Computed values

Formula & Symmetry & Theory & Calculated lowest direct band-gap energy E_dir [eV] \\
\hline
ordered RbLiSe₀.₅Te₀.₅ & P4mm & DD-r2SCANH & 4.106 \\